First-principles data

- Fe1 Ga6 Y2 (Fm-3m, no. 225), (111) face, 14.8 Å thick film: hybrid DFT (HSE06) calculated band gap 0.00 eV